Computed values

1. BTa in Cmcm, No. 63: HSE03 lowest q = 0 optical phonon frequency ν_opt (minus sign if imaginary) 166.1 1/cm